Calculations on a (001)-oriented film of yttrium monoantimonide (thickness ~12 Å, La replacing the outermost Y atoms) with PBE yield a density of states N(E) averaged over approximately EF ± 0.2 eV of 0.156 states/eV per atom.
With PBE+D3(BJ), we obtain for a sheet of NbBiCl (P3m1) (3 layers) a density of states N(E) averaged over approximately EF ± 0.2 eV of 0.551 states/eV per atom.
Calculations on titanium monosilicide (Cmmm) with PBEsol yield a density of states N(E) averaged over approximately EF ± 0.2 eV of 0.568 states/eV per atom and a mean Fermi velocity ⟨vF⟩ of 4.451 10⁵ m/s.
Calculations on a (101)-oriented film of As2BaCu2 (ca. 8 Å thick, in the ordered crystal's own setting, outermost As sites occupied by Sb) with LDA yield a density of states N(E) averaged over approximately EF ± 0.2 eV of 0.473 states/eV per atom.
Calculations on a free-standing 2D crystal of CrIP (R3m) (layer count 4) with rev-vdW-DF2 yield a density of states N(E) averaged over approximately EF ± 0.2 eV of 0.616 states/eV per atom, a spin polarization near EF of 98.46 % and a maximum local spin moment of 2.363 μ_B.
With LDA, we obtain for 3R-NbS2 (R3m) a density of states N(E) averaged over approximately EF ± 0.2 eV of 0.856 states/eV per atom and a mean Fermi velocity ⟨vF⟩ of 2.554 10⁵ m/s.
Calculations on AlBiNi2 (Pmn21) with LDA yield a density of states N(E) averaged over approximately EF ± 0.2 eV of 0.532 states/eV per atom.
With PBE, we obtain for AuSi3Sr (I4mm) a density of states N(E) averaged over approximately EF ± 0.2 eV of 0.270 states/eV per atom.
Calculations on the (010) face of Ce2Cu3Zn (Cm) (8.8 Å thick) with PBEsol yield a density of states N(E) averaged over approximately EF ± 0.2 eV of 2.091 states/eV per atom.
Calculations on a free-standing 2D crystal of niobium(IV) selenide (P63/mmc) (layer count 2) with PBE+D3(BJ) yield a density of states N(E) averaged over approximately EF ± 0.2 eV of 0.863 states/eV per atom.
With r²SCAN, we obtain for the (110) face of CuNiZn2 (Pmmm) (4.2 Å thick) (remark: doubtful) a density of states N(E) averaged over approximately EF ± 0.2 eV of 0.542 states/eV per atom.
With PBEsol, we obtain for the (11-20) face of LaSr (P-6m2) (7.7 Å thick) a density of states N(E) averaged over approximately EF ± 0.2 eV of 1.875 states/eV per atom.